## tetragonal CO2 in P42/mnm, at 0.5 gigapascals
HSE06+D3 results
computed VBM–CBM gap: 8.35 eV

## tetragonal Sc5Fe4Pd in P4/mmm
PBEsol+DMFT results
computed VBM–CBM gap: 0.00 eV

## orthorhombic InAlSe3 in Cmc21
vdW-DF-cx results
computed VBM–CBM gap: 1.26 eV

## tetragonal Tl2NbBr4I2 in I4/mmm
MS2 results
computed VBM–CBM gap: 0.00 eV

## Fe2CoPt2Ni3 in Pmmm, -2.25% uniaxial strain along [100], other dimensions held
DFT-PBEsol results
computed VBM–CBM gap: 0.00 eV

## monoclinic C2N4O4S3 in C2/c
DSH results
computed VBM–CBM gap: 4.25 eV

## cubic Ir7Ag in Fm-3m
DFT-HSE06 results
computed VBM–CBM gap: 0.00 eV

## trigonal InMnGaCl6 in P312, spin-polarized, FM
r2SCANh results
computed VBM–CBM gap: 2.84 eV

## MgBeZn4S6 in Cm, +2% uniaxial strain along [100]
GLLB-SC results
computed VBM–CBM gap: 4.29 eV

## VFeAs2 in Pmc21, spins 90° spiral
DFT (LDA) results
computed VBM–CBM gap: 0.00 eV

## Zr2S in P63/mmc
OFR2 results
computed VBM–CBM gap: 0.00 eV

## tetragonal Mg3TiRh4 in P4/mmm, under uniaxial strain of +2.4% in the [001] direction
r2SCAN-L results
computed VBM–CBM gap: 0.00 eV

## orthorhombic Ag2InAsS4 in Ama2
DFT-HSE06 results
remark: doubtful: the cells may differ in a second way, such as a distortion that only some of them made, so their differences needn't come from the stated change
computed VBM–CBM gap: 2.39 eV

## cubic Cd6SiO8 in Fm-3m, at 2 gigapascals
HSE12s results
computed VBM–CBM gap: 1.71 eV

## tetragonal Y5NiTe4 in I4/m, in the unit cell of Y5NiSe4
DFT-r2SCAN results
computed VBM–CBM gap: 0.00 eV

## orthorhombic ordered SrSe0.25Te0.75 in Cmmm, under uniaxial strain of -2.4% in the [100] direction
PBEsol+D3 results
computed VBM–CBM gap: 1.63 eV